Computed values

Within r2SCAN+rVV10, Cs2PbNb6Cl18 [R-3] is found to have a mean electron effective mass of 20.00 electron masses.